Computed values

r2SCAN with spin-orbit coupling, by independent particles and with the shift to HSE06's gap, where absorption reaches 1 per μm run on Lu2TeS2 (Immm), gap: HSE06, wavelength: 589, thickness: 500 (remark: by direct transitions alone, 0.46 eV above the indirect gap) finished: absorption onset (α = 1 μm⁻¹) with SOC = 2.77 eV
r2SCAN with spin-orbit coupling, by independent particles and with the shift to HSE06's gap, where absorption reaches 1 per μm run on InS (indium sulfide) (P6_3/mmc), gap: HSE06, wavelength: 589, thickness: 500 finished: absorption onset (α = 1 μm⁻¹) with SOC = 1.73 eV